r²SCAN run on Er3Ni6Si2 (Im-3m, no. 229) finished: incompressibility = 135 GPa
r²SCAN run on Cs2TcF6 (P-3m1, no. 164) finished: incompressibility = 26 GPa
r²SCAN run on NbRhPdAu (I-4m2, no. 119) finished: incompressibility = 226 GPa
r²SCAN run on Co2NbSn (Fm-3m, no. 225) finished: incompressibility = 188 GPa